| Compound | Space group | Case | Theory | Surface formation energy [J/m2] |
|---|---|---|---|---|
| (11-20) TaWN2 surface | P3m1 | 7.6 Å thick film | DFT (PBEsol) | 1.49 |